[harmonic transition-state theory on RPBE//rev-vdW-DF2] the reaction Cu(P(CH3)3)(acac)* → Cu(P(CH3)3)* + acac* on Al-terminated θ-CuAl2(001) precovered with 5.5 CH3 per nm², 1.83 nm² cell, acac: acetylacetonate (remark: the surface itself rearranges; the layer rearranges into a higher form than its reference, and a lower one may exist; only an estimate, as no saddle converged; may be too fast, as any rise to the separated fragments isn't counted): log10 of the probability of reaction per impinging gas molecule at 300 °C, provided the layer does not block it = -13.8
[PBEsol ΔSCF on r2SCAN+rVV10 geometries] bare Rh(111), Cl atom (bonded to W, and to Rh of the surface) of intact adsorbed WOCl4, coverage 1.01 per nm² (remark: its lab check passed, but had no case like this; partly dissociated, with a bond stretched by over 18%; at best metastable, as a reacted form is lower): Cl 2p3/2 BE (vs. E_F, one-point calibration to experiment) = 198.97 eV
[HSE06 on r2SCAN geometries] a-InGaZnO (In:Ga:Zn = 1:3:6), O atom (bonded to 2 Ga and 2 Zn at 1.89 to 2.18 Å), defect-free, quenched sample 6 (remark: such values missed their lab check; a learned potential made the glass): ¹⁷O C_Q = -1.79 MHz
[r2SCAN+rVV10] β-Si₃N₄(0001) with NH₂ at 6.0 × 10¹⁴ cm⁻² and NH at 6.0 × 10¹⁴ cm⁻², reaction N-H* + N-Al(NH2)2* → (N)2Al(NH2)* + NH3 (condensation; following N-H* + AlMe3 → N-AlMe2* + CH4 and then N-AlMe2* + NH3 → N-AlMe(NH2)* + CH4 and then N-AlMe(NH2)* + NH3 → N-Al(NH2)2* + CH4; the grafted Al is bonded to one N and two NH2 of the surface), 1.50 nm² cell: saddle-point distance R(H···N) of the bond formed in the reaction = 1.25 Å, TS bond length of the scissile N-H bond = 1.38 Å, TS bond length of the scissile Al-N bond = 1.88 Å, lower bound on the magnitude of the TS imaginary frequency = 882 cm⁻¹
[harmonic transition-state theory on optB88-vdW//rev-vdW-DF2] the reaction WOCl4* → WOCl3* + Cl* on Si-terminated tetragonal WSi2(112) precovered with 7.2 H per nm², 1.24 nm² cell (remark: the same calculation in rev-vdW-DF2 missed its lab check on clean surfaces' barriers; the layer rearranges into a higher form than its reference, and a lower one may exist; any barrier to entering the layer is left out; DFT didn't follow the whole path; may be too fast, as any rise to the separated fragments isn't counted): log10 of the probability of reaction per impinging gas molecule at 300 °C, provided the layer does not block it = 0.0
[HSE06 on r2SCAN geometries] a-GaZnO (Ga:Zn = 2:1), Zn atom (bonded to 4 O at 1.89 to 1.99 Å), defect-free, quenched sample 6 (remark: such values missed their lab check; a learned potential made the glass): ⁶⁷Zn quadrupolar coupling constant C_Q = 17.6 MHz
[ωB97X-D3(BJ)] Al(C₂H₅)₃···H pre-reaction complex for gas-phase abstraction leading to Al(C₂H₄)(C₂H₅)₂ + H₂, doublet: entropy with respect to the infinitely separated reactants (298 K, 1 bar) = -81.4 J/(mol K), d(Al–H) of the additional bond between the reactants = 1.60 Å, Mayer bond index of the additional Al–H bond joining the two reactants = 0.95, Hirshfeld group charge Q of the atoms originating from the first reactant = 0.19 e, fragment spin population of reactant 1 = 0.98
[rev-vdW-DF2] the reaction SiH4* → SiH3* + H* on Si-terminated MnP-type RhSi(011) (axes b < a < c) precovered with 12.6 Si per nm², 1.58 nm² cell (remark: this method missed its lab check on clean surfaces' barriers; the search may have missed a lower arrangement of the layer): activation energy from the adsorbed reactant = 0.40 eV, transition-state energy relative to the separately adsorbed products = 1.14 eV, apparent activation barrier, referenced to the gas-phase reactant = 0.14 eV